Computed values

| crystal | case | theory | remark | Br–B bond length [Å] | shortest HB length rHB (H to acceptor, accepted from O–H) [Å] | height along the surface normal, measured from the adsorbate-free slab's topmost heavy atom [Å] |
|---|---|---|---|---|---|---|
| hydroxylated alpha-phase Al2O3 (0001) with 15.3 × 10¹⁴ bridging OH groups per cm² | Br atom (bonded to B; accepting 2 H bonds from O; one of 3 alike) of intact adsorbed BBr3, adsorbed at a surface density of 0.73 × 10¹⁴ per cm² | r2SCAN+rVV10 | a bond of the surface opens | 2.06 | 2.43 | 2.8 |